We ran DFT-r2SCAN on Dy4NiGa12 in Im-3m, cubic and found that its CIELAB lightness L* is 84, its CIELAB red-green coordinate a* is -1, its CIELAB b* (+ yellow, − blue) is 0.00 and its colour coordinate C* (CIELAB) is 1.